DFT results

* amorphous InGaZnO4, In atom (bonded to 5 O; to 6 O without the defect; 2.35 Å from the defect) at an O vacancy (charge 0; the missing O was bonded to 2 In, 1 Ga and 1 Zn; nearest metals In at 2.1 Å, Zn at 2.2 Å, In at 2.3 Å, Ga at 2.4 Å and Zn at 3.3 Å): LAK on r²SCAN geometries (remark: such values missed their lab check, which had only other elements; a learned potential made the glass) nuclear quadrupole interaction constant C_Q(¹¹⁵In) 184 MHz
* a-In–Ga–Zn–O with cation ratio In:Ga:Zn = 3:1:2, In atom (bonded to 6 O at 2.08 to 2.60 Å), defect-free, melt-quenched sample 4: DFT (r2SCAN) (remark: such values missed their lab check, which had only other elements; a learned potential made the glass) nuclear quadrupole interaction constant C_Q(¹¹⁵In) 216 MHz, asymmetry ηQ of the quadrupole coupling tensor 0.54
* amorphous indium gallium oxide with an atomic In:Ga ratio of 3:1, In atom (bonded to 6 O; 3.67 Å from the defect) at an O vacancy holding one H (charge -1; as H on metal; the missing O was bonded to 3 In and 1 Ga; nearest metals Ga at 1.3 Å, In at 1.7 Å, In at 2.6 Å, In at 2.6 Å and In at 3.7 Å): HSE06 on r²SCAN geometries (remark: such values missed their lab check, which had only other elements; a learned potential made the glass; metals trap two of the electrons, and in HSE06 such forms are almost never as stable as charge +1; the sign means little, as η is near 1) nuclear quadrupole interaction constant C_Q(¹¹⁵In) 158 MHz
* amorphous indium zinc oxide with an atomic In:Zn ratio of 5:1, In atom (bonded to 6 O at 2.07 to 2.58 Å), defect-free, melt-quenched sample 2: r²SCAN with semicore states (remark: such values missed their lab check, which had only other elements; a learned potential made the glass) nuclear quadrupole interaction constant C_Q(¹¹⁵In) 318 MHz
* amorphous-phase In2O3, In atom (bonded to 6 O; 2.62 Å from the defect) at interstitial H (charge +1; as a hydroxyl; nearest metals In at 2.6 Å, In at 2.6 Å, In at 2.9 Å, In at 3.0 Å and In at 3.2 Å): DFT (r2SCAN) (remark: such values missed their lab check, which had only other elements; a learned potential made the glass) nuclear quadrupole interaction constant C_Q(¹¹⁵In) -217 MHz, asymmetry ηQ of the quadrupole coupling tensor 0.65
* a-In–Ga–Zn–O with cation ratio In:Ga:Zn = 10:1:1, In atom (bonded to 6 O; 2.84 Å from the defect) at interstitial H (charge -1; as a hydroxyl; nearest metals In at 2.6 Å, Ga at 2.7 Å, In at 2.7 Å, In at 2.7 Å and In at 2.8 Å): LAK on r²SCAN geometries (remark: such values missed their lab check, which had only other elements; a learned potential made the glass; it may ionize in a larger cell; metals trap two of the electrons, and in HSE06 such forms are almost never as stable as charge +1) nuclear quadrupole interaction constant C_Q(¹¹⁵In) 226 MHz
* a-In–Ga–Zn–O with cation ratio In:Ga:Zn = 4:1:1, In atom (neighbours O at 2.13, 2.14, 2.16 and 2.17 Å; H at 1.84 Å; nearest metal In at 3.17 Å; 1.84 Å from the defect) at an O vacancy holding two H (charge 0; as two H on metals; the missing O was bonded to 4 In; nearest metals In at 2.2 Å, In at 2.2 Å, In at 2.2 Å, In at 2.3 Å and In at 3.7 Å): DFT (r2SCAN) (remark: such values missed their lab check, which had only other elements; a learned potential made the glass; includes a lasting rearrangement of the glass) nuclear quadrupole interaction constant C_Q(¹¹⁵In) 259 MHz, asymmetry ηQ of the quadrupole coupling tensor 0.56
* amorphous In-Ga-Zn oxide (In:Ga:Zn = 2:1:1), In atom (bonded to 5 O; 3.55 Å from the defect) at an O vacancy holding one H (charge -1; as H on metal; the missing O was bonded to 3 In and 1 Zn; nearest metals Ga at 1.6 Å, In at 1.7 Å, In at 2.4 Å, Zn at 3.0 Å and In at 3.6 Å): LAK on r²SCAN geometries (remark: such values missed their lab check, which had only other elements; a learned potential made the glass; metals trap two of the electrons, and in HSE06 such forms are almost never as stable as charge +1) nuclear quadrupole interaction constant C_Q(¹¹⁵In) -131 MHz
* amorphous In-Zn oxide (In:Zn = 1:1), In atom (bonded to 5 O; 3.42 Å from the defect) at interstitial H (charge +1; as a hydroxyl; nearest metals In at 2.6 Å, In at 2.6 Å, In at 2.7 Å, In at 2.8 Å and In at 2.8 Å): DFT (r2SCAN) (remark: such values missed their lab check, which had only other elements; a learned potential made the glass; includes a lasting rearrangement of the glass) nuclear quadrupole interaction constant C_Q(¹¹⁵In) -207 MHz, asymmetry ηQ of the quadrupole coupling tensor 0.75
* amorphous In-Ga-Zn oxide (In:Ga:Zn = 5:1:3), In atom (bonded to 5 O; 3.54 Å from the defect) at interstitial H (charge -1; as a hydroxyl; nearest metals Zn at 2.4 Å, Zn at 2.5 Å, In at 2.5 Å, In at 2.9 Å and In at 3.3 Å): LAK on r²SCAN geometries (remark: such values missed their lab check, which had only other elements; a learned potential made the glass; it may ionize in a larger cell; metals trap two of the electrons, and in HSE06 such forms are almost never as stable as charge +1; includes a lasting rearrangement of the glass) nuclear quadrupole interaction constant C_Q(¹¹⁵In) 214 MHz
* a-In–Ga–Zn–O with cation ratio In:Ga:Zn = 1:1:2, In atom (bonded to 5 O; 3.61 Å from the defect) at interstitial H (charge +1; as a hydroxyl; nearest metals Zn at 2.2 Å, Zn at 2.5 Å, Zn at 2.5 Å, In at 2.7 Å and Zn at 3.1 Å): HSE06 on r²SCAN geometries (remark: such values missed their lab check, which had only other elements; a learned potential made the glass) nuclear quadrupole interaction constant C_Q(¹¹⁵In) 171 MHz